Computed values

Task: estimate the PET-OMat-S (machine-learned potential) result for TiTa4NbC6 (space group P3m1) (+0.8% uniaxial strain along [0001]).
Answer: cell volume per atom 11.1 Å³ per atom

Task: estimate the PET-OMat-S+D3(BJ) (machine-learned potential) result for orthorhombic ScSbSe3 (space group Pnma).
Answer: Voigt–Reuss–Hill shear modulus 27.25 GPa, VRH Young's modulus 69.60 GPa and Poisson's ratio (Voigt–Reuss–Hill average) 0.277